Simulation summary

Task: estimate the HSE06 result for the (10-10) face of trigonal KScSe2 (P-3m1, trigonal) (13.6-Å-thick slab).
Answer: calculated smallest direct gap 2.642 eV

Task: estimate the PBEsol+DMFT result for monoclinic NiCu2Sb4 (C2/m, monoclinic) (remark: doubtful: the cells may differ in a second way, such as a distortion that only some of them made, so their differences needn't come from the stated change).
Answer: mass enhancement of the quasiparticles 1.052

Q: What does HSE06 give for Cd incorporated on the In sublattice in trigonal InAl5P3Sb3 (P3m1, trigonal) (1 out of 4) (remark: doubtful: it includes the strain energy of another functional's geometry)?
A: The substitution energy is 0.10 eV.

Task: estimate the r2SCAN+SOC result for In incorporated on the Sb sublattice in hexagonal Sc4CuC2Sb (P-6m2, hexagonal) (1 out of 4) (remark: doubtful: it includes the strain energy of another functional's geometry).
Answer: substitution energy 0.36 eV